MgHf2In3 (space group Cmmm), Li dopant on a Mg site (LiMg), 1 out of 6 / rev-vdW-DF2 / near-Fermi-level density of states (DOS, window half-width ≈ 0.4 eV): 0.377 states/eV per atom
MnAl3 (space group Fmmm) / LDA / near-Fermi-level density of states (DOS, window half-width ≈ 0.4 eV): 0.554 states/eV per atom / degree of spin polarisation around EF: -25.24 % / largest on-site spin moment: 1.656 μ_B